* amorphous SiO2 surface bearing 1.4 free OH groups per square nanometer, etch step (*O)SiF3 + HF(g) + H2O(g) → *OH + H2O(g) + SiF4(g) (HF breaking the last Si-O back bond, with H2O as the proton's relay; once the site has reacted with 2 HF), Si site with initial Si-F bond lengths of 1.56, 1.57 and 1.58 Å and Si-O of 1.59 Å, cleavage of the 1.59 Å bond, 1.45 nm² surface cell: HSE06-D3(BJ)//r2SCAN+rVV10 (remark: r2SCAN+rVV10 missed its lab check on barriers; one patch of a glass that a learned potential made; one site of one small amorphous model; the surface is metastable, as it has a lower form) activation barrier (from the adsorbed state) 0.51 eV, transition-state energy (relative to the separated reactants) -0.71 eV, reverse barrier (from the adsorbed products) 0.36 eV, overall barrier (largest rise from any state to a later one, desorption included) 1.28 eV